DFT results

We ran rev-vdW-DF2 on SiHCl$_3$* → SiCl$_3$* + H* on Si-terminated CoSi$_2$(111) with 16.1 Si/nm² preadsorbed (supercell area of 1.12 nm²) and found that its Si-H distance in the transition state (breaking bond) is 1.67 Å, its magnitude of the transition state's imaginary frequency (rigid slab) is 240 cm-1, its net Bader charge on the adsorbate in the transition state is -0.35 e and its zero-point correction to the forward barrier is -0.11 eV.

When the reaction SiHCl3* → SiCl3* + H* on Si-terminated IrSi(011) (axes b < a < c) precovered with 2.5 CH2CHCH2 per nm² (supercell area of 1.57 nm²) is calculated with rev-vdW-DF2 (remark: the saddle has no imaginary mode on a rigid slab), the Si-H distance in the transition state (breaking bond) is 2.35 Å, the net Bader charge on the adsorbate in the transition state is -0.47 e and the zero-point correction to the forward barrier is -0.07 eV.

We ran rev-vdW-DF2 on cleavage of SiH$_3$CH$_3$* into SiH$_2$CH$_3$* and H* on CsCl-structured RuSi(110) with Ru/Si termination and 7.2 preadsorbed Cl per nm² (supercell area of 0.97 nm²) (remark: the surface itself rearranges; the layer rearranges into a higher form than its reference, and a lower one may exist) and found that its Si-H distance in the transition state (breaking bond) is 3.19 Å, its magnitude of the transition state's imaginary frequency (rigid slab) is 647 cm-1, its net Bader charge on the adsorbate in the transition state is 0.19 e and its zero-point correction to the forward barrier is -0.07 eV.

When the reaction Si3H8* → SiH3SiHSiH3* + H* on Si-terminated MnP-type RhSi(011) (axes b < a < c) precovered with 4.4 PF3 per nm² (supercell area of 1.58 nm²) is calculated with rev-vdW-DF2, the Si-H distance in the transition state (breaking bond) is 1.92 Å, the magnitude of the transition state's imaginary frequency (rigid slab) is 146 cm-1, the net Bader charge on the adsorbate in the transition state is 0.15 e and the zero-point correction to the forward barrier is -0.01 eV.

We ran rev-vdW-DF2 on SiH$_3$CH$_3$(ads) → SiH$_2$CH$_3$(ads) + H(ads) on Mo$_3$Si(110) (Si termination, C precoverage 11.1 nm⁻²) (supercell area of 1.35 nm²) (remark: the layer has a lower arrangement that the search missed; the surface itself rearranges; counts from the reactant's rearranged layer; may include a further rebuilding of the surface) and found that its Si-H distance in the transition state (breaking bond) is 1.74 Å, its magnitude of the transition state's imaginary frequency (rigid slab) is 200 cm-1, its net Bader charge on the adsorbate in the transition state is -0.12 e and its zero-point correction to the forward barrier is -0.04 eV.

We ran rev-vdW-DF2 on SiH$_4$* → SiH$_3$* + H* on the Si/Ti-terminated C54-TiSi$_2$(131) surface (lattice parameters a < b < c) and found that its Si-H distance in the transition state (breaking bond) is 2.00 Å, its magnitude of the transition state's imaginary frequency (rigid slab) is 585 cm-1, its net Bader charge on the adsorbate in the transition state is -0.70 e and its zero-point correction to the forward barrier is -0.07 eV.

When the reaction SiH2Cl2* → SiHCl2* + H* on Si-terminated NbSi2(10-12) precovered with 3.9 N(CH3)2 per nm² (1.53 nm² cell) is calculated with rev-vdW-DF2 (remark: the surface itself rearranges; the layer rearranges into a higher form than its reference, and a lower one may exist; getting through the layer probably has a higher barrier), the Si-H distance in the transition state (breaking bond) is 1.95 Å, the magnitude of the transition state's imaginary frequency (rigid slab) is 106 cm-1, the net Bader charge on the adsorbate in the transition state is -0.83 e and the zero-point correction to the forward barrier is -0.10 eV.

When the Langmuir–Hinshelwood step Si$_3$H$_8$* + F* → SiH$_3$SiH$_2$SiH$_2$* + HF* on F-precovered (15.7 F per nm²), Si-terminated TaSi$_2$(10-12) (supercell area of 1.53 nm²) is calculated with rev-vdW-DF2 (remark: the layer has a lower arrangement that the search missed; the barrier may be far too high, as the path may not begin at the reactant's lowest pose; the surface itself rearranges; the layer rearranges into a higher form than its reference, and a lower one may exist; the search may have missed a lower arrangement of the layer; may include a further rebuilding of the surface), the Si-H distance in the transition state (breaking bond) is 1.83 Å, the H-F distance in the transition state (forming bond) is 1.19 Å, the magnitude of the transition state's imaginary frequency (rigid slab) is 920 cm-1, the net Bader charge on the adsorbate in the transition state is -0.07 e and the zero-point correction to the forward barrier is -0.09 eV.

When the dissociation of adsorbed SiHCl into adsorbed SiCl and H on Rh(100) is calculated with rev-vdW-DF2 (remark: the saddle is mainly another motion than the bond's breaking), the Si-H distance in the transition state (breaking bond) is 1.50 Å, the magnitude of the transition state's imaginary frequency (rigid slab) is 33 cm-1, the net Bader charge on the adsorbate in the transition state is 0.47 e and the zero-point correction to the forward barrier is 0.00 eV.

We ran rev-vdW-DF2 on the reaction SiH3Cl* → SiH2Cl* + H* on Si-terminated tetragonal MoSi2(112) precovered with 4.0 PF3 per nm² (1.24 nm² cell) (remark: the layer has a lower arrangement that the search missed; the search may have missed a lower arrangement of the layer) and found that its Si-H distance in the transition state (breaking bond) is 1.58 Å, its magnitude of the transition state's imaginary frequency (rigid slab) is 42 cm-1, its net Bader charge on the adsorbate in the transition state is -0.15 e and its zero-point correction to the forward barrier is -0.04 eV.